the gas-phase dissociative ionization e⁻ + Si(vinyl) → Si + C2H3⁺ + 2 e⁻ by ωB97M-V//ωB97X-D3(BJ) (remark: not checked against measurements) → thermochemical onset at 0 K 11.97 eV
O-covered Ir(111) (0.25 ML, fcc sites, 2×2), surface Ir atom (bonded to 9 Ir, and to N of the adsorbate; 1.2 Å below the adsorbate-free surface's top heavy atom) beside intact adsorbed N2H4, surface coverage 0.98 nm⁻² by r2SCAN+rVV10 → min. Ir-Ir bond distance 2.72 angstrom, longest Ir–Ir bond 2.75 angstrom, d(Ir–N_ads) 2.13 angstrom